Simulation summary

1. CuSnO2, ultrathin sheet, isotropic in-plane strain of -0.75%: PBE (remark: doubtful) near-Fermi-level density of states (DOS, window half-width ≈ 0.2 eV) 0.238 states/eV per atom, mean in-plane 2D stress (positive = tensile) -0.853 N/m
2. MnP-type PtSi, at 12 GPa: WC near-Fermi-level density of states (DOS, window half-width ≈ 0.2 eV) 0.221 states/eV per atom
3. ScCu3Se3 (#148): PBEsol theoretical minimum direct energy gap 0.823 eV
4. Sn3SiO8 (#12): PBE V/N 11.3 Å3/atom
5. HfCoSi (#216): r2SCAN V/N 15.8 Å3/atom
6. InAlPSb (Pmm2), at 2 GPa: PBEsol V/N 21.0 Å3/atom
7. Mn3Ga (P21/m): PBE minimum distance from Ga to its nearest neighbors 2.517 angstrom, distance from gallium to the furthest atom in its first coordination sphere 2.662 angstrom
8. orthorhombic ZnGeN2 (Pna21): PBE+D3 conduction-band effective mass 0.17 m_e
9. Ba2ZrTiO6 (#123): LDA theoretical minimum direct energy gap 2.283 eV
10. Sc2AlB3N6 (#156), keeping the Ga2AlB3N6 lattice: rev-vdW-DF2 near-Fermi-level density of states (DOS, window half-width ≈ 0.4 eV) 0.324 states/eV per atom
11. MgCdZn2O4 (#156), biaxially strained by +2.25% in the (0001) plane: PBE (remark: doubtful: the gap is so narrow that the bands may be inverted) conduction-band effective mass 0.14 m_e
12. Li2V3O4F4 (#6): PBE+U a-axis lattice constant 4.990 angstrom, b 3.055 angstrom, lattice parameter c 9.803 angstrom, ∠(a, c) of the conventional cell 92.10 deg
13. NiO (R-3m), +1% biaxial strain in the (0001) plane: PBEsol (0001) out-of-plane strain -1.298 %
14. SnSiO4 (Cc): MACE-MPA-0 (machine-learned potential) minimum optical phonon frequency ω_min at the Γ point (imaginary modes negative) 47.87 1/cm
15. CuAu-type InGaAs2: PBE V/N 26.6 Å3/atom
16. Pb3V2O7 (#139): PBE near-Fermi-level density of states (DOS, window half-width ≈ 0.4 eV) 0.356 states/eV per atom